Computed values

Formula	System	Functional	Remark	Overall reaction energy per atom removed [eV]
α-Al<sub>2</sub>O<sub>3</sub>(0001) slab with a fluorinated surface holding 10.2 F per nm²	reaction Al* + 3 F* + 2 NH3(g) → Al vacancy + AlF(NH2)2(g) + 2 HF(g) at a top Al atom (originally bonded to 3 F and 3 O), for a reconstructed variant of the surface, lateral cell area 1.37 nm²	HSE06-D3(BJ)//r2SCAN+rVV10	r2SCAN+rVV10 missed its lab check on which materials etch; the surface has many rebuilt forms, and lower ones may exist	6.32
amorphous form of ZrF<sub>4</sub>	reaction Zr* + 4 F* + HI(g) → Zr vacancy + ZrF3I(g) + HF(g) at a top Zr atom (originally bonded to 6 F), simulation cell with a 1.39 nm² cross-section parallel to the surface	rev-vdW-DF2//r2SCAN+rVV10	r2SCAN+rVV10 missed its lab check on which materials etch; one site of one small amorphous model	2.76